Mn7Sn [I4/mmm] | MACE-MPA-0 (machine-learned potential) (remark: not the ground state) | arithmetic mean of the Voigt and Reuss shear moduli 65.73 GPa | E_Hill 166.0 GPa | elastic modulus C11 205.4 GPa | elastic modulus C12 77.46 GPa | elastic modulus C13 94.07 GPa | elastic modulus C33 128.3 GPa
Co2P (dicobalt phosphide) [I4/mmm] | PBEsol | formation energy per atom -0.66 eV atom⁻¹ [experiment: Co2P (Pnma): formation enthalpy = -45 kcal/mol (298 K)]
C12H8AuN5O3 [C2], +0.75% biaxial strain in the (001) plane | PET-OMat-S+D3(BJ) (machine-learned potential) | atomic volume 11.3 Å^3/atom
Rb2MoOCl5 [I4mm] | LDA (remark: doubtful: the gap is so narrow that the bands may be inverted) | me* 1.63 m0
Ba2SnTiO6 [Fm-3m], -3% [110] uniaxial strain | r2SCAN | atomic volume 13.2 Å^3/atom
TaRu [P4/mmm], at 12 GPa | LAK | D(E) averaged from about 0.2 eV below to about 0.2 eV above EF 0.862 states/eV per atom | ⟨vF⟩ 5.228 10⁵ m/s
La4O3 [I4/mmm] | OFR2 | formation energy per atom -2.53 eV atom⁻¹
Ba4Au8SnBiAs6 [I-42m] | PET-OMat-S (machine-learned potential) | formation energy per atom -0.56 eV atom⁻¹
Cs3Ag2I [P4/mmm], +1.5% uniaxial strain along [100] | PBEsol | strain energy 0.395 meV/atom | uniaxial stress (tension positive) 0.222 GPa
MnGe4S5 [I4], no spin | PBEsol | energy referenced to the solution from a ferromagnetic initial guess 1430 meV per Mn atom
Mg2Au3Ag4 [C2/m], under 5 GPa | PBEsol | D(E) averaged from about 0.2 eV below to about 0.2 eV above EF 0.232 states/eV per atom
In3B5N5As3 [P3m1] | rev-vdW-DF2 | formation energy per atom 0.42 eV atom⁻¹
Zr2FeIn [P4/mmm] | HSE06 | calculated band gap 0.00 eV
ordered In0.25Al0.75As [Fmm2] | HSE06 | calculated band gap 2.18 eV
MgCd3Zn2Se6 [P3m1] | PET-OMAD-S+D3(BJ) (machine-learned potential) | formation energy per atom -0.61 eV atom⁻¹
NaCrTe2 [R-3m] | PET-OMat-S (machine-learned potential) | formation energy per atom -0.36 eV atom⁻¹